{"formula": "Ag1 La1 O8 Se2", "sg": "P1̄, No. 2", "xc": "r²SCAN shifted to the HSE06 gap", "direct-transition absorption onset at α = 1 × 10⁴ cm⁻¹ [eV]": 4.93, "theoretical excess of the optical onset over the energy gap [eV]": 0.65, "direct-transition absorption onset at α = 10 × 10⁴ cm⁻¹ [eV]": 6.20, "absorption coefficient at 589 nm from direct transitions [per μm]": 0.00, "ideal solar cell efficiency η (thickness L = 0.5 μm, direct absorption) [%]": 0.0}
{"formula": "C8H6BrN", "sg": "P-1", "xc": "r²SCAN+rVV10", "formation enthalpy [eV/atom]": 0.05}
{"formula": "Cl6 Cr1 Fr2 Li1", "sg": "P3̄m1, No. 164", "xc": "r²SCAN+U+rVV10", "mean Cr spin magnetic moment including the spin polarization it induces [μB]": 3}
{"formula": "Co1 Ga1 Mn1 Ti1", "sg": "F4̄3m, No. 216", "xc": "DFT-r2SCAN", "d(log moment)/d(log volume)": 0.94, "bulk modulus (K) [GPa]": 132}
{"formula": "Cu2 Ge1 Se4 Sr1", "sg": "I222, No. 23", "xc": "DFT-r2SCAN", "Cu 3d orbital occupancy per atom": 9.8, "occupied Cu 3d band center relative to the valence band maximum [eV]": -2.38, "Ge 4s orbital occupancy per atom": 1.3, "occupied Ge 4s band center relative to the valence band maximum [eV]": -10.75, "Ge 4p orbital occupancy per atom": 2.3, "Se 4p orbital occupancy per atom": 4.8}
{"formula": "Dy3BiO7", "sg": "Cmcm", "xc": "DFT-r2SCAN", "m*h,a [m0]": 0.84, "hole effective mass along the b axis [m0]": 3.4, "hole effective mass along the c axis [m0]": 4.6}
{"formula": "Ag3NiSb3S8", "sg": "R-3m", "xc": "DFT-r2SCAN", "Ag 4d orbital occupancy per atom": 9.8, "silver 4d band centre (filled states only, Fermi level at zero) [eV]": -3.98, "Ni 3d orbital occupancy per atom": 8.4, "nickel 3d band centre (filled states only, Fermi level at zero) [eV]": -2.57, "Sb 5s orbital occupancy per atom": 1.8, "antimony 5s band centre (filled states only, Fermi level at zero) [eV]": -8.98}
{"formula": "ScCu4ZnAl2", "sg": "R-3m", "xc": "DFT-r2SCAN", "Bader volume averaged over Sc sites [Å3]": 10.7, "Bader volume averaged over Cu sites [Å3]": 17.2, "Bader volume averaged over Zn sites [Å3]": 12.4, "Bader volume averaged over Al sites [Å3]": 9.8}